Sc3AsS3 (space group Cm) / MACE-MPA-0 (machine-learned potential) / formation energy: -1.40 eV per atom
ordered Rb2K0.5Na0.5Sb (space group P-6m2) / r²SCAN / formation energy: -0.53 eV per atom
BaAg2ZrTeS2Se (space group P1) / HSE06 (remark: doubtful: it includes the strain energy of another functional's geometry) / formation energy: -1.13 eV per atom
FeCo3Ni12 (space group P4/mmm) / MACE-MPA-0 (machine-learned potential) / formation energy: -0.01 eV per atom